AlBa2Te4 [P2_1/m] by HSE12s (remark: doubtful) => density of states N(E) averaged over approximately E_F ± 0.4 eV 0.012 states/eV per atom
A15 SnMo3 [Pm-3n] by optB88-vdW => density of states N(E) averaged over approximately E_F ± 0.4 eV 0.583 states/eV per atom
SnGe6Si [I-4] by evGW@r²SCAN => calculated max. energy gap near E_F 0.804 eV, calculated electronic gap between occupied and empty levels 0.804 eV
tribarium silicate [I4/mcm], ruthenium substituting for silicon, 1 in 4 by HSE06 (remark: doubtful: differences from other cells or methods may come from unequal k-meshes, smearings or other settings) => maximum atom-resolved spin moment 1.043 Bohr magnetons
Hf2TiSiO8 [I-4m2], Bi substituting for Ti, 1 in 4 by DD-r²SCANH => calculated max. energy gap near E_F 2.819 eV, calculated electronic gap between occupied and empty levels 2.724 eV, total spin magnetic moment of the cell 1 Bohr magnetons, maximum atom-resolved spin moment 0.382 Bohr magnetons
Hf5Fe4Zn [P4/mmm] by PET-OMat-S (machine-learned potential) => wavenumber of the lowest-lying optical phonon at the Brillouin zone centre (negative if imaginary) 40.43 1/cm
Na5MoNO4 [Cmcm], S substituting for N, 1 in 4 by r²SCAN (remark: doubtful) => calculated max. energy gap near E_F 2.051 eV
Ba2CP2Br2 [C2/m] by r²SCAN => crystallographic density D_x 3.603 g cm⁻³, mean nearest-neighbour (NN) spacing 2.520 Å, unit-cell edge length a 9.343 Å, b lattice parameter 5.585 Å, c 9.259 Å, lattice angle β of the conventional cell 104.0 degrees
WMoCr [P4/nmm], (100) surface, 6.1 Å film by HSE06 (remark: doubtful: it includes the strain energy of another functional's geometry) => surface energy 3.81 J m-2
Pt4Ti4Ge3Si [R3m], zirconium substituting for titanium (site 1 of 4), 1 in 12 by HSE06 => calculated max. energy gap near E_F 1.670 eV, calculated electronic gap between occupied and empty levels 1.670 eV
rock-salt BaO [Fm-3m], Ge substituting for O, 1 in 27 by Hartree-Fock => total spin magnetic moment of the cell 2 Bohr magnetons, maximum atom-resolved spin moment 0.733 Bohr magnetons
Al2Si2O7, (010) film, about 12 Å thick (on the ordered crystal's own axes) by HSE06 => E_vac − E_CBM 2.35 eV